Computed values

crystal & space group & method & DOS at E$_{F}$ [per eV per atom] \\
\hline
Mn2FeS4 & Imma & DFT (r2SCAN) & 0.27 \\
tetragonal NbPd$_{6}$Cu & P4/mmm, No. 123 & DFT (r2SCAN) & 0.68 \\